Computed values

LDA predicts that monoclinic ordered PtS<sub>1.25</sub>Se<sub>0.75</sub> (No. 8) (remark: doubtful: it includes the strain energy of another functional's geometry) has a heat of formation of -0.46 eV per atom.

r²SCAN predicts that TiW2NbSi4 (Pmm2) has a heat of formation of -0.19 eV per atom.

PBEsol gives NbTaGa6 (C2/m) a heat of formation of -0.31 eV per atom.

PBE+U gives AgCoSn2O6 (C222) a heat of formation of -1.35 eV per atom.